Computed values

r2SCAN meta-GGA run on Co₅FeGe₂ (#139) finished: magnetic moment per atom = 1.38 μB per atom